DFT results

Pbca Hf<sub>0.5</sub>Zr<sub>0.5</sub>O<sub>2</sub> doped with 6.25% Ge on the cation sublattice plus 3.12% uncompensated vacancies on the O sublattice, zero stress, one Hf<sub>15</sub>Zr<sub>15</sub>Ge<sub>2</sub>O<sub>62</sub> special quasirandom structure (SQS)
functional: r²SCAN
remark: not checked against measurements
energy relative to the polar orthorhombic Pca2_1 phase: -3.8 meV per formula unit

a-LaAlO<sub>3</sub>, reaction La-O + HF → La-F + H-O of one molecule with one La-O bond, a single bond of length 2.79 Å selected for low TS energy, target La bound to 6 O, departing O bound to 4 La at 87°, 127° and 130° from the bond
functional: PBE0-D3(BJ) on r2SCAN+rVV10 geometries
remark: the same calculation in r2SCAN+rVV10 missed its lab check on reaction energies; a learned potential made the glass; other bonds change too; the search is unsure in glasses with a metal; the molecule falls apart with no barrier; the attacked bond doesn't fully break
Δ<sub>r</sub>E relative to the infinitely separated molecule and glass, negative if exoergic: -2.01 eV